Calculated properties

At the transition-state theory on optB88-vdW//r2SCAN+rVV10 (no better than guessing on published processes) level, the initial uptake of tricarbonyl(cycloheptatriene)molybdenum after the inhibitor butanal (100 Pa; a full layer wherever it stays) on bare TiN(100) versus amorphous Al2O3 with 7.2 OH per nm² (precursor at 10 Pa) (remark: r2SCAN+rVV10 missed its lab check on sticking probabilities; first steps on ideal surfaces, not a film's selectivity; one patch of a glass that a learned potential made; the slab has a lower form; this approach missed its lab check on selectivity; uptake on Al2O3 is rough; uptake on TiN(100) may be too low) shows a log10 of the uptake rate on TiN(100) over that on Al2O3 at 150 °C of -25.6, a log10 of the uptake rate on TiN(100) over that on Al2O3 at 250 °C of -20.9 and a log10 of the uptake rate on TiN(100) over that on Al2O3 at 350 °C of -17.7.